Calculated properties

We ran r2SCAN+SOC on orthorhombic Co1 Mg1 Y1 (Cmcm) and found that its MAE/V is 0.11 MJ/m³ and its magneto-crystalline anisotropy energy E_MCA is 0.046 meV per magnetic atom. We ran r2SCAN on tetragonal Au1 Pd3 Sn4 Y2 (P4̄m2) and found that its modulus of rigidity (G) is 16.6 GPa, its elastic modulus (E) is 47.1 GPa and its Ranganathan–Ostoja-Starzewski anisotropy index is 0.83. When GeBi2Te4 on PtSe2 is calculated with r2SCAN+rVV10 with HSE06 band edges (remark: this method failed a lab check: barrier for holes), the valence band lineup (bottom layer measured from the top layer) is -0.448 eV. When monoclinic Ag1 Cl6 Re1 (C2/m) is calculated with r2SCAN+rVV10, the modulus of the Re atomic spin moment with SO coupling is 1.16 Bohr magnetons. We ran r2SCAN+SOC on tetragonal Cu1 Mn1 Rh1 Zn1 (I4̄m2) and found that its local orbital moment on Mn for spin quantisation along the c axis is 0.017 Bohr magnetons and its local orbital moment on Mn for spin quantisation along the a axis is 0.020 Bohr magnetons. When tetragonal Al1 Ge3 Sr2 Zn4 (P4̄m2) is calculated with r2SCAN, the second-order elastic constant C12 is 40.5 GPa. When Ga_Pr in monoclinic Ga2 O9 Pr4 (P2₁/c) (Wyckoff site 4e at 0.17, 0.62, 0.57, growth conditions giving the lowest defect formation energy) is calculated with r2SCAN with HSE06 band edges, the E_f(q = +1, E_F = E_VBM) is 0.93 eV. We ran r2SCAN on tetragonal B1 Cu1 Hg2 S4 (I4̄) and found that its rms displacement of Cu along c at 298 K is 0.122 angstrom, its rms thermal displacement of Cu atoms normal to the c axis at 298 K is 0.127 angstrom, its rms displacement of Hg along c at 298 K is 0.161 angstrom, its rms thermal displacement of Hg atoms normal to the c axis at 298 K is 0.141 angstrom, its rms displacement of B along c at 298 K is 0.092 angstrom and its rms thermal displacement of B atoms normal to the c axis at 298 K is 0.089 angstrom. When tetragonal Au1 Ru1 Y2 (P4/mmm) is calculated with r2SCAN, the main component V_zz of the EFG tensor at Au is 6.46 ×10²¹ V/m², the (V_xx − V_yy)/V_zz at the Au site is 0.00, the Au quadrupolar coupling magnitude is 85.5 MHz and the highest Au NQR frequency is 42.7 MHz. We ran r2SCAN+rVV10 with HSE06 band edges on a PbS(100) [Fm3̄m]/GaN(110) [F4̄3m] stack (remark: this method missed its lab check) and found that its conduction band lineup (film measured from the substrate) is -1.10 eV. When V_Se in cubic Bi1 Rh1 Se1 (P2₁3) is calculated with DD-RSH-CAM, the (2+/+) thermodynamic transition level above the valence band edge is 0.01 eV, the (2+/+) thermodynamic transition level below the conduction band edge is 0.52 eV, the (+/0) thermodynamic transition level above the valence band edge is 0.05 eV and the (+/0) thermodynamic transition level below the conduction band edge is 0.48 eV. When monoclinic Ag3 Cr2 Mn1 Se6 (C2/m) is calculated with r2SCAN+SOC, the orbital contribution to the Mn magnetic moment with spins oriented along [0.42 0 1] is 0.019 Bohr magnetons, the orbital contribution to the Cr magnetic moment with spins oriented along [0.42 0 1] is -0.002 Bohr magnetons, the orbital contribution to the Mn magnetic moment with spins oriented along [1 0 −0.08] is 0.015 Bohr magnetons and the orbital contribution to the Cr magnetic moment with spins oriented along [1 0 −0.08] is -0.007 Bohr magnetons. When V_Sc in rhombohedral I1 Li2 O6 Sc1 (R3) is calculated with HSE06, the (0/3−) thermodynamic transition level above the valence band edge is 1.58 eV and the (0/3−) thermodynamic transition level below the conduction band edge is 3.09 eV. We ran r2SCAN on the 197Au nuclear gamma resonance (NGR) spectrum of orthorhombic Al1 Au1 Cu2 (Pmmn) and found that its Mössbauer quadrupole splitting of gold is -1.35 mm/s, its main component V_zz of the EFG tensor at Au is -12.6 ×10²¹ V/m² and its (V_xx − V_yy)/V_zz at the Au site is 0.25. We ran r2SCAN on orthorhombic Ag1 Au2 Y1 (Pmmn) and found that its Au quadrupolar coupling magnitude is 49.2 MHz and its highest Au NQR frequency is 24.9 MHz. When KCr4VSe8 (P-1) is calculated with r2SCAN, the V quadrupolar coupling magnitude is 8.24 MHz and the highest V NQR frequency is 1.75 MHz. We ran r2SCAN on tetragonal Ir1 Mg4 Rh5 (P4/mmm) and found that its main component V_zz of the EFG tensor at Ir is -12.8 ×10²¹ V/m², its (V_xx − V_yy)/V_zz at the Ir site is 0.00, its Ir quadrupolar coupling magnitude is 252 MHz and its highest Ir NQR frequency is 126 MHz. When cubic Al1 Au1 Sr1 (P2₁3) is calculated with r2SCAN, the main component V_zz of the EFG tensor at Au is 34.3 ×10²¹ V/m² and the (V_xx − V_yy)/V_zz at the Au site is 0.00. When WCoNi (Imm2) is calculated with r2SCAN+SOC, the MAE/V is 1.83 MJ/m³ and the magneto-crystalline anisotropy energy E_MCA is 0.42 meV per magnetic atom. When a 1T-TaSe₂ contact to 1L-BiOI is calculated with r2SCAN+rVV10 with HSE06 band edges (remark: this method failed a lab check: a barrier's change between two contacts, against spectra), the barrier height Φ_Bn is 0.10 eV and the barrier height Φ_Bp is 1.843 eV. We ran r2SCAN+rVV10 on monoclinic Bi5 Pt3 Te1 (P2/m) and found that its (V_xx − V_yy)/V_zz at the Te site is 0.59. We ran HSE06+SOC on mobile holes (h⁺) in rhombohedral As1 In1 O3 (R3m) and found that its thermopower S with 1e+18 carriers/cm³ at 300 K is 771 uV/K, its thermopower S with 1e+19 carriers/cm³ at 300 K is 573 uV/K, its thermopower S with 1e+20 carriers/cm³ at 300 K is 376 uV/K and its thermopower S with 1e+21 carriers/cm³ at 300 K is 187 uV/K. We ran r2SCAN on the 197Au Mössbauer spectrum of La4Au (I4/m) and found that its Mössbauer quadrupole splitting of gold is 0.88 mm/s, its main component V_zz of the EFG tensor at Au is 8.30 ×10²¹ V/m² and its (V_xx − V_yy)/V_zz at the Au site is 0.00. When the 189Os nuclear gamma resonance (NGR) spectrum of monoclinic Li5 O5 Os1 (C2/m) is calculated with r2SCAN, the osmium nuclear quadrupole coupling e²Qq is 9.11 mm/s, the main component V_zz of the EFG tensor at Os is 12.8 ×10²¹ V/m² and the (V_xx − V_yy)/V_zz at the Os site is 0.23. When Im-3m Nb(110) on Ia-3d Y3Al5O12(110) is calculated with r2SCAN+rVV10, the interface dipole is 1.54 eV. When orthorhombic Ba1 Cr1 Cu1 Se3 (Cmcm) is calculated with r2SCAN+SOC, the Cr orbital magnetic moment (spin quantization axis along b) is 0.000 Bohr magnetons and the local orbital moment on Cr for spin quantisation along the a axis is -0.004 Bohr magnetons. When tetragonal Au4 Ga1 Zn3 (I4/mmm) is calculated with r2SCAN, the main component V_zz of the EFG tensor at Au is 2.84 ×10²¹ V/m², the (V_xx − V_yy)/V_zz at the Au site is 0.54, the Au quadrupolar coupling magnitude is 37.5 MHz and the highest Au NQR frequency is 19.7 MHz. When the 197Au nuclear gamma resonance (NGR) spectrum of tetragonal Al1 Au2 Mg1 (P4/mmm) is calculated with r2SCAN, the Mössbauer quadrupole splitting of gold is -0.10 mm/s, the main component V_zz of the EFG tensor at Au is -0.98 ×10²¹ V/m² and the (V_xx − V_yy)/V_zz at the Au site is 0.00. When tetragonal Ir1 Pt2 Zr1 (P4/mmm) is calculated with r2SCAN, the Ir quadrupolar coupling magnitude is 110 MHz, the highest Ir NQR frequency is 55.0 MHz, the main component V_zz of the EFG tensor at Pt is 4.94 ×10²¹ V/m² and the (V_xx − V_yy)/V_zz at the Pt site is 0.81. When tetragonal I1 N1 Pu1 (P4/nmm) is calculated with r2SCAN+rVV10, the plutonium site moment is 3.66 Bohr magnetons, the nitrogen site moment is -0.23 Bohr magnetons and the iodine site moment is -0.05 Bohr magnetons. When orthorhombic B1 F1 S1 (Amm2) is calculated with r2SCAN+rVV10 shifted to the HSE06 gap, the Abbe number (ν_d) is 18. We ran DD-RSH-CAM on Hᵢ in rhombohedral Sb1 Si1 Te3 (R3̄) (remark: further charges may be stable) and found that its (+/−) thermodynamic transition level above the valence band edge is 0.10 eV and its (+/−) thermodynamic transition level below the conduction band edge is 0.79 eV.